First-principles data

baddeleyite-type hafnium oxide, H-Al pair (H(i)–Al(Hf)), spin-polarized, total moment 1 μB at charge state -1 and 0 μB at charge state -2, not the lowest-energy structure but a metastable one at charge state -1
functional: DD-r2SCAN
remark: one charge is never the lowest (negative U); it has rearranged away from the named sites; one vibration describes it poorly; such barriers missed their lab check, and real ones can be far lower
classical barrier for electron capture at charge state -1 (configuration-coordinate diagram): 0.35 eV
nonradiative electron capture barrier in the Marcus approximation, charge state -1 before capture: 0.28 eV

gas-phase dissociative ionization e⁻ + SnCl3(OEt) → SnCl2(OEt) + Cl⁺ + 2 e⁻
functional: B2GP-PLYP-D3(BJ)//ωB97X-D3(BJ)
remark: not checked against measurements
reaction threshold energy from thermochemistry at 0 K: 16.42 eV

F-terminated m-ZrO2(-111) (18.0 F nm⁻²), top Zr atom (originally bonded to already come out onto the surface, 6.4 Å from its site, and has 6 F) carrying 4 OCH3 (the surface has 4 F fewer), restructured surface, 1.33 nm² supercell
functional: r2SCAN+rVV10
remark: includes a rearrangement of the surface; the surface has many rebuilt forms, and lower ones may exist; the surface is metastable, as it has a lower form
q_Bader(Zr): 2.68 e
total ligand charge by Bader partitioning: -2.42 e
outward atomic displacement of Zr: -0.61 angstrom
minimum bond length of the Zr atom to the surface: 2.39 angstrom
number of unbroken bonds between the Zr atom and the surface: 1

amorphous InGaZnO_x (In/Ga/Zn molar ratio 2/1/2), O atom (bonded to 2 In and 1 Ga; 2.54 Å from the defect) at interstitial H (charge -1; as H on metal; nearest metals Ga at 1.7 Å, In at 1.9 Å, In at 3.0 Å, Ga at 3.0 Å and In at 3.2 Å)
functional: r2SCAN
remark: such values missed their lab check; a learned potential made the glass; usually not the lowest form at this charge
¹⁷O quadrupolar coupling constant C_Q: 3.75 MHz
electric-field-gradient (EFG) asymmetry η: 0.66

bulk GaN (P63mc) in which magnesium occupies 6.25% of the gallium positions (impurity density 2.7×10²¹ cm⁻³), neutral dopants on a regular lattice, r2SCAN cell of the dopant-free crystal, SOC off
functional: r2SCAN
remark: not checked against measurements
energy of the lowest minority-spin VBM-derived level relative to the undoped VBM: -0.274 eV
lowest Ev sublevel spectral weight (minority spin): 15 %
dopant-induced shift ΔE of the second-lowest sublevel of the minority-spin valence-band edge: 0.160 eV
spectral weight of the 2nd-lowest sublevel of the split VB edge for minority spin: 82 %

the product complex of the gas-phase ligand exchange Si(CH3)3(N(CH3)2) + Zn(C2H5)2 → Si(CH2CH3)(CH3)2(N(CH3)2) + Zn(C2H5)(CH3), singlet
functional: PBE0-D3(BJ)//ωB97X-D3(BJ)
remark: not checked against measurements
298 K enthalpy referenced to the isolated reactants: -43.6 kJ mol⁻¹

Ti(CH3CH(CH3)O)(CH3C(CH3)O) adsorbed on Al-terminated Al3Ti(110)
functional: RPBE//rev-vdW-DF2
remark: the same calculation in rev-vdW-DF2 missed its lab check; the program warned about an electronic state
reaction energy to form it from solid titanium and gaseous CH4, H2O and H2: 3.69 eV

adsorbed Br2 on a bare α-Al2O3 (0001) surface, coverage 0.73 × 10¹⁴ cm⁻², molecular state
functional: ωB97M-V//r2SCAN+rVV10
remark: not checked against measurements
adsorption energy (negative if bound): -0.48 eV

hexagonal ReB2 [P63/mmc], r2SCAN structure
functional: r2SCAN with spin–orbit coupling
ρ₀λ product along a (constant mean free path approximation): 17.8 ×10⁻¹⁶ Ω m²
ρλ along the c axis at constant λ: 6.33 ×10⁻¹⁶ Ω m²
ρ×λ figure of merit (constant mean free path, from the isotropic average of the conductivity tensor): 11.1 ×10⁻¹⁶ Ω m²

bilayer HfS2 stacked AbC AcB with one layer rotated in plane by 180°, biaxial strain ε = +4%, site order: bottom to top, uppercase = anion
functional: rev-vdW-DF2
remark: not checked against measurements
ΔV (top vacuum − bottom vacuum): 2.7 mV
interlayer C-mode frequency (rigid-layer approximation): 13.7 cm^-1
interlayer breathing frequency ωLB in the rigid-layer model: 31.0 cm^-1
mean on-site electrostatic potential of the top layer with respect to that of the bottom layer: -1.7 mV

Ag_In defect in a free-standing InSe monolayer
functional: dielectric-dependent range-separated hybrid r2SCAN
remark: such values missed their lab check
(0/-) acceptor level above the valence band: 2.02 eV
(0/-) acceptor level below the conduction band: 1.16 eV
absolute (0/-1) transition level (vacuum level = 0): -4.92 eV
(-/2-) double acceptor level above the valence band: 2.73 eV
(-/2-) double acceptor level below the conduction band: 0.45 eV
absolute (-1/-2) transition level (vacuum level = 0): -4.22 eV

β-silicon nitride [P63/m], Ti at an interstitial site (Ti(i)), charge 0, spin 1, about Ci symmetry, nucleus: Ti with 6 N at 2.44 to 2.46 Å and 6 Si at 2.71 to 2.81 Å, part of the defect and with the most spin
functional: r2SCAN on HSE06 geometries
remark: this charge is never the stable one
spin-up minus spin-down electron count in the atom's Voronoi cell: 1.621 electrons

fluorinated rutile SnO2(110) surface with F coverage of 9.3 nm⁻², reaction Sn(acac)4* → Sn vacancy + Sn(acac)4(g) at a top Sn atom (originally bonded to 5 O and 1 F), lateral cell area of 1.29 nm²
functional: rev-vdW-DF2//r2SCAN+rVV10
remark: not checked against measurements; a state may be metastable; crowded by its periodic images; sensitive to the slab's thickness
ΔE_des of the etch product: 2.59 eV

substitutional C on one Al site 5.8 Å below the Al-terminated RuAl(100) surface, C moves off-site on relaxation
functional: rev-vdW-DF2
Δz of C from the topmost clean-surface atoms (positive outward): -5.80 angstrom
off-site displacement of C: 1.14 angstrom
r(C–nearest Ru): 2.02 angstrom
r(C–nearest Al): 2.11 angstrom
Bader charge on C: -0.84 e
largest host-lattice atomic displacement u_max: 0.25 angstrom

amorphous InGaZnO_x (In/Ga/Zn molar ratio 2/1/3), O atom (bonded to 2 In, 1 Ga and 1 Zn; 3.38 Å from the defect) at an O vacancy (charge 0; the missing O was bonded to 2 In and 1 Zn; nearest metals Zn at 1.7 Å, In at 1.9 Å, In at 2.1 Å, In at 3.3 Å and Zn at 3.5 Å)
functional: HSE06 on r2SCAN geometries
remark: such values missed their lab check; a learned potential made the glass; it may ionize in a larger cell
¹⁷O quadrupolar coupling constant C_Q: 3.89 MHz

(100)-oriented Si0.5Ge0.5 in the 2×1 dimer reconstruction with one chemisorbed H at every dimer atom, surface Si atom (bonded to H, Si and Ge, and to Si of the adsorbate; 0.1 Å above the adsorbate-free surface's top heavy atom) beside reacted SiF2 (inserted into a surface Ge-Si bond), 0.82 nm⁻² coverage
functional: r2SCAN on r2SCAN+rVV10 geometries
remark: one random arrangement of the alloy; other products may be lower
ground-state Bader charge of Si: 0.75 e
Bader charge on Si in the core-hole state, including the charge of the hole: -0.54 e